Computed values

Crystal  Space group  measured  Functional  Result
CuHgMnSe4Sn  #82  -  r2SCAN+rVV10 shifted to the HSE06 gap  index of refraction at 589 nm for light polarized perpendicular to the c-axis 2.99; refractive index at 589 nm for light polarized along c 3.28
AgOSbSe  #129  -  r2SCAN shifted to the HSE06 gap  index of refraction at 589 nm for light polarized perpendicular to the c-axis 4.08; refractive index at 589 nm for light polarized along c 4.44
ZrNbO4  Cmmm  -  r2SCAN shifted to the HSE06 gap  refractive index n along [100] at λ = 589 nm 3.46; index of refraction for b-polarized light (589 nm) 2.43; refractive index at 589 nm for light polarized along c 0.83
LiGe2VO6  P21/c  -  r2SCAN+U shifted to the HSE06 gap  refractive index at 589 nm approximately along c* 1.81; index of refraction for b-polarized light (589 nm) 1.87; 589 nm refractive index along an indicatrix axis inclined at 10° to a 1.88
Ag2BaGeS2Se2  #5  -  r2SCAN+rVV10 shifted to the HSE06 gap  refractive index along a* (λ = 589 nm) 2.60; index of refraction for b-polarized light (589 nm) 2.81; refractive index at 589 nm for light polarized along c 2.82
C26H14Cl2N2O4  #2  -  r2SCAN+rVV10 shifted to the HSE06 gap  589 nm refractive index along an indicatrix axis inclined at 37° to a 1.12; refractive index at 589 nm in a direction 32° from the b axis 1.96; refractive index at 589 nm approximately along c* 2.96
VSe4  C2/c  -  r2SCAN+rVV10 shifted to the HSE06 gap  index of refraction for b-polarized light (589 nm) 3.46; refractive index at 589 nm at 25° to the c axis 3.48; 589 nm refractive index along an indicatrix axis inclined at 45° to a 3.64
Mg2STe  #122  -  r2SCAN+rVV10 shifted to the HSE06 gap  index of refraction at 589 nm for light polarized perpendicular to the c-axis 2.28; refractive index at 589 nm for light polarized along c 2.27
K2HgCl4·H2O  #55  refractive index 1.678 (at 589 nm, middle principal value)  r2SCAN shifted to the HSE06 gap  refractive index n along [100] at λ = 589 nm 1.73; index of refraction for b-polarized light (589 nm) 1.80; refractive index at 589 nm for light polarized along c 1.74
In(IO3)3  R-3  -  r2SCAN+rVV10 shifted to the HSE06 gap  index of refraction at 589 nm for light polarized perpendicular to the c-axis 2.11; refractive index at 589 nm for light polarized along c 2.02
ErHPo  P-6m2  -  r2SCAN shifted to the HSE06 gap  index of refraction at 589 nm for light polarized perpendicular to the c-axis 3.62; refractive index at 589 nm for light polarized along c 3.86
wesselsite (strontium copper tetrasilicate)  -  refractive index 1.63 (wesselsite, at 589 nm, in the basal plane), refractive index 1.59 (wesselsite, at 589 nm, along c)  r2SCAN shifted to the HSE06 gap  index of refraction at 589 nm for light polarized perpendicular to the c-axis 1.58; refractive index at 589 nm for light polarized along c 1.55